PdPtSeTe (Pmm2)
functional: DFT-r2SCAN
remark: doubtful
average DOS within approximately ±0.2 eV of the Fermi level: 0.134 states/eV per atom

VGeAl (No. 43)
functional: AM05
average DOS within approximately ±0.2 eV of the Fermi level: 0.424 states/eV per atom

TaNb3C3 (R3m), +1% biaxial strain in the (0001) plane
functional: DFT-PBE
average DOS within approximately ±0.2 eV of the Fermi level: 0.364 states/eV per atom
strain energy per atom: 4.075 meV atom⁻¹
average in-plane stress (tensile positive): 5.115 GPa

NiAs-type TiS
functional: DFT-r2SCAN
average DOS within approximately ±0.2 eV of the Fermi level: 0.570 states/eV per atom
average vF: 2.776 10⁵ m/s